Compound, Symmetry, System, Method, Mean Ti–neighbor distance (2 nearest neighbors) [Å]
Hf4ZrTiN2, Cmmm, 2 + 2 superlattice, r2SCAN, 2.376